vdW-DF2 predicts that a neutral vacancy on the La sublattice (VLa) (8-fold site) in ordered LaCl1.5I1.5 [Amm2] (24-atom supercell, referenced to the pure elements) (remark: doubtful: it includes the strain energy of another functional's geometry) has a defect formation enthalpy ΔHf of 8.18 eV.

r2SCAN predicts that Ge substituting for Sb in Al3InSb4 [P-43m] (6.25% Ge) has a unit-cell edge length a of 6.242 Å, a doped-site bond distance d_avg, averaged over the 4 nearest neighbours of 2.520 Å and a relative change in volume per atom of -1.412 %.